Calculated properties

Task: estimate the r2SCAN result for NdAlB4 (space group Cmmm, #65) (remark: 4f levels left out).
Answer: calculated VBM–CBM gap 0.00 eV

Task: estimate the r2SCAN+rVV10 result for Y2Ge2SCl (space group P4/nmm, #129).
Answer: net magnetic moment μ 0.00 Bohr magnetons per atom

Q: What does r2SCAN give for SrNiGa2Ge(110) surface (space group I4mm, #107) (spin-paired calculation)?
A: The surface energy σ is 1.03 J m-2.

Q: What does the study of doping limits (r2SCAN+rVV10, against HSE06's band edges) give for SrAl2Te4 (space group Fddd, #70)?
A: The p-type pinning level E_pin − E_VBM is 0.01 eV, the n-type pinning energy below the CBM is 0.32 eV and the max(n-type doping limit below CBM, p-type doping limit above VBM) is 0.32 eV.

Task: estimate the r2SCAN+rVV10 result for Cs3Rb3Sr4Nb2O12 (space group C2/m).
Answer: calculated density 5.37 g/cm^3, energy above the lowest-energy combination of other phases 54 meV atom⁻¹ and cohesive energy 5.08 eV per atom

Task: estimate the r2SCAN+U result for Mg7FeSi4O16 (space group P-1, #2) (remark: the magnetic order is undecided).
Answer: maximum local magnetic moment 3.48 μ_B, magnetisation μ0M 0.16 T and energy change from FM to the most stable non-FM ordering -1 meV per magnetic atom

Task: estimate the HSE06+D3 result for Cd3(OH)BrCl4 (space group R-3m).
Answer: formation energy from the elements -1.18 eV per atom

Experiment gives AlN (P63mc) an ionisation energy of 9.5 eV (air-exposed epitaxial film, unchanged after sputter and anneal, synchrotron ARUPS).
Task: estimate the r2SCAN result for 2H-AlN(10-10) surface.
Answer: VBM depth below vacuum 5.79 eV

Task: estimate the r2SCAN result for MgGeP2 (space group Pna21, #33).
Answer: net magnetic moment μ 0.00 Bohr magnetons per atom

Q: What does HSE06 give for BaWS4 (space group I41/acd, #142)?
A: The calculated VBM–CBM gap is 2.84 eV.

Task: estimate the r2SCAN+rVV10 result for the (110) surface of LiOH·H2O (space group C2221).
Answer: surface energy σ 0.39 J m-2

Task: estimate the r2SCAN+U (on a learned potential's structures, which DFT didn't relax again where its forces were small, with any size correction from that potential's own relaxations) result for Cu3CdO4 (space group Pm-3n) (ion: O, by: vacancy, directions: 3).
Answer: Em (O vacancy, 3D) 0.46 eV

Task: estimate the r2SCAN result for Cu3Au4Al7O14 (space group R-3m, #166).
Answer: mean atomic volume 10.6 A^3/atom

Task: estimate the r2SCAN result for ThAsS (space group P4/nmm, #129).
Answer: formation energy from the elements -1.76 eV per atom

Task: estimate the r2SCAN result for Ge5SeS4 (space group Cm).
Answer: calculated density 3.55 g/cm^3 and cohesive energy 3.57 eV per atom

Q: What does HSEsol give for K2NaSiH3S2 (space group I4cm)?
A: The calculated direct gap Eg^dir is 4.27 eV, the calculated density is 1.81 g/cm^3 and the energy above the lowest-energy combination of other phases is 69 meV atom⁻¹.

Q: What does r2SCAN+rVV10 give for the (110) surface of GdSb8(BF4)7F36 (space group Pm)?
A: The surface energy σ is 0.13 J m-2.

Q: What does r2SCAN give for TiMo2B4(110) surface (space group Immm, #71)?
A: The work function Φ is 4.49 eV.

Q: What does r2SCAN give for interstitial H (H_i) in Th10Pt8Sn5 (space group I4/mcm, #140)?
A: The H binding energy (one added atom) is 0.91 eV, the change in cell volume induced by one extra hydrogen atom is -0.1 Å3 and the change in total magnetic moment of the cell on adding one H atom is 0.00 μ_B.

Task: estimate the HSE06 result for RuTeS (space group Pbca, #61).
Answer: calculated direct gap Eg^dir 1.36 eV

Task: estimate the r2SCAN result for GdBi3O6 (space group C2/c).
Answer: net magnetic moment μ 0.00 Bohr magnetons per atom

Task: estimate the r2SCAN+rVV10 result for BiAsS3(010) surface (space group P21/c, #14).
Answer: VBM depth below vacuum 5.71 eV

Q: What does r2SCAN give for Li4BiInO6 (space group P2/c, #13)?
A: The mean atomic volume is 10.3 A^3/atom.

Q: What does r2SCAN+rVV10 give for SiI2 (space group P63/m)?
A: The bulk modulus B is 7 GPa.

Q: What does LDA give for PbGe24Si11O72 (space group P2, #3) (compare: mixture)?
A: The volume V calculated within the local density approximation (LDA) is 14.60 A^3/atom and the E_f (LDA) is -2.182 eV per atom.

Task: estimate the band alignment in G0W0 (on r2SCAN's bands) result for CdCl2(0001) surface (space group P-3m1, #164).
Answer: G₀W₀ ionisation potential (IP) 9.81 eV and E_vac − E_CBM (G0W0, most stable face) 3.83 eV

Q: What does r2SCAN give for Sr2RhH6(111) surface (space group Fm-3m, #225)?
A: The work function Φ is 1.04 eV.

Task: estimate the HSE06+D3 result for Hg2(SO4)F2 (space group C2/c, #15).
Answer: net magnetic moment μ 0.00 Bohr magnetons per atom

Task: estimate the DD-r2SCANH with spin-orbit coupling result for SrLa2O3S (space group R3m).
Answer: calculated VBM–CBM gap 4.84 eV

Q: What does r2SCAN give for Sr2AuO2Cl(0001) surface (space group R-3m, #166)?
A: The VBM depth below vacuum is 6.16 eV.

Q: What does r2SCAN give for KReO3 (space group Cmmm, #65)?
A: The formation energy from the elements is -1.87 eV per atom.

Q: What does r2SCAN+rVV10 give for beta-P4S3I2?
A: The shear modulus is 8 GPa and the elastic modulus is 19 GPa.